Simulation summary

Task: estimate the optB88-vdW//rev-vdW-DF2 result for the decomposition of surface-bound (CH₃)₂NNH₂ to surface-bound CH₃N(CH₂)NH₂ and H on Ir(111) with 2.9 coadsorbed PF₃ per nm² (1.03 nm² cell) (remark: the same calculation in rev-vdW-DF2 missed its lab check on clean surfaces' barriers).
Answer: forward activation barrier from the adsorbed reactant 1.05 eV and ETS(covered) − ETS(clean), both relative to the gas phase 0.02 eV

Task: estimate the rev-vdW-DF2 result for the ring-opening step cyclo[C(CHC)CH(O)CHCCH]* -> CHCCHCH(O)CCHC* on the Rh(100) surface (remark: this method missed its lab check).
Answer: forward activation barrier from the adsorbed reactant 0.77 eV

Task: estimate the r²SCAN+rVV10//rev-vdW-DF2 result for the reaction NH3* → NH2* + H* on Mo(321) precovered with 14.4 NH per nm² (1.11 nm² cell) (remark: the same calculation in rev-vdW-DF2 missed its lab check on clean surfaces' barriers; the search may have missed a lower arrangement of the layer).
Answer: forward activation barrier from the adsorbed reactant 0.42 eV, activation energy of the reverse reaction from the separately adsorbed products 1.93 eV and ETS(covered) − ETS(clean), both relative to the gas phase 0.29 eV

Task: estimate the r²SCAN+rVV10//rev-vdW-DF2 result for the reaction Ru(CH2CHCHCH2)(PhEt)* → Ru(PhEt)* + CH2CHCHCH2* on Ru(0001) precovered with 5.0 O per nm² (1.59 nm² cell, PhEt: ethylbenzene) (remark: the same calculation in rev-vdW-DF2 missed its lab check on clean surfaces' barriers; a pose with a barely broken bond is lower; an adsorbed state may be short-lived; the barrier may be far too high, as the path may not begin at the reactant's lowest pose; DFT didn't follow the whole path).
Answer: forward activation barrier from the adsorbed reactant 1.29 eV